Simulation summary

Crystal  Symmetry  Case  Method  Remark  Result
gaseous MoCp2ClI  -  -  ωB97X-D3(BJ)  -  μ_tot 7.77 D
amorphous In-Ga oxide (In:Ga = 1:2)  -  O atom (of a hydroxyl; neighbours Ga at 1.86 Å (which has 5 O), In at 2.28 Å (5 O); H at 0.973 Å; 0.97 Å from the defect) at interstitial H (charge +1; as a hydroxyl; nearest metals Ga at 2.5 Å, In at 2.9 Å, In at 2.9 Å, Ga at 3.0 Å and Ga at 3.2 Å), 1 eV broadening, energy scale calibrated to ZnO's measured peak  LAK with a full core hole on r2SCAN geometries  not checked against measurements; a learned potential made the glass; the structure isn't a minimum in HSE06  maximum cross-section σ_max of the 1st of 2 O K-edge absorption peaks 1.43 Mb; O K-edge absorption cross section at the 2nd of 2 peaks 0.68 Mb
gaseous BH(tBu)2  -  name: bis(tert-butyl)borane  binary-encounter-Bethe (BEB) theory on Hartree-Fock orbitals with an ωB97M-V threshold  not checked against measurements  10 eV total electron ionisation (EI) cross-section 0.0586 Å²; 12 eV total electron ionisation (EI) cross-section 0.405 Å²; 15 eV total electron ionisation (EI) cross-section 2.13 Å²; 20 eV total electron ionisation (EI) cross-section 7.33 Å²; 30 eV total electron ionisation (EI) cross-section 15.3 Å²; 50 eV total electron ionisation (EI) cross-section 22.0 Å²
O3 on Ir(111) with 7.8 preadsorbed Cl atoms per nm²  -  1.03 nm² cell  optB88-vdW//rev-vdW-DF2  the same calculation in rev-vdW-DF2 missed its lab check on clean surfaces; an adsorbed state may be short-lived; only a state on top of the layer, and a chemisorbed one may have been missed; it may split as it lands; the search may have missed a lower arrangement of the layer  adsorption energy ΔE_ads (exothermic negative) -0.31 eV
hydroxylated rutile SnO2(110) with surface densities of 4.7 terminal and 4.7 bridging OH per nm²  -  W atom (in F5W; bonded to 5 F, and to O of the surface) of the adsorbed product of the step O-H* + WF6 → O-WF5* + HF, coverage 0.78 per nm²  r2SCAN+rVV10  the product may have lower forms  shortest W–F bond length 1.84 angstrom; longest W–F bond 1.91 angstrom; bond length between adsorbate W and surface O 1.78 angstrom; vertical distance above the highest heavy atom of the adsorbate-free surface 1.8 angstrom
hydroxylated α-Al2O3(0001), with 15.3 bridging OH per nm²  -  C atom (in C2H5Ga; bonded to 2 H, C and Ga) of the adsorbed product of the step O-H* + O-GaEt2* → (O)2GaEt* + C2H6 (earlier: GaEt3 binds at O-H and loses Et as C2H6), coverage 0.73 per nm²  HSE06 ΔSCF on r2SCAN+rVV10 geometries  not checked against measurements; the product may have lower forms  C 1s CLS relative to C bonded to 2 H, C and Ga in gas-phase TEGa -1.11 eV
gaseous Sc(SH)  -  name: (sulfanyl)scandium  G0W0@ωB97X-D3(BJ)//ωB97X-D3(BJ)  not checked against measurements; a ground state's spin is unsure; spin-contaminated  negative of the energy of occupied level 1 relative to vacuum, counted from the highest, degenerate levels grouped 6.4 eV; negative of the energy of occupied level 2 relative to vacuum, counted from the highest, degenerate levels grouped 6.5 eV; negative of the energy of occupied level 3 relative to vacuum, counted from the highest, degenerate levels grouped 9.4 eV; negative of the energy of occupied level 4 relative to vacuum, counted from the highest, degenerate levels grouped 10.2 eV; negative of the energy of occupied level 5 relative to vacuum, counted from the highest, degenerate levels grouped 13.3 eV; negative of the energy of occupied level 6 relative to vacuum, counted from the highest, degenerate levels grouped 21.2 eV
wurtzite AlN  P63mc  Li on Al's site next to O on N's site, charge +1, spin 1, about Cs symmetry, nucleus: Al with 4 N at 1.87 to 1.92 Å, 1.92 Å from the atom with the most spin, mean of 2 alike  HSE06  -  ²⁷Al nuclear quadrupole coupling constant (NQCC) 6.25 MHz; η 0.14; spin density integrated over the atom's Voronoi cell 0.002 electrons; PAW-sphere s spin population of the atom -0.003 electrons; l = 1 component of the spin population in the atom's PAW sphere -0.003 electrons; d-projected spin magnetization within the atom's PAW sphere 0.004 electrons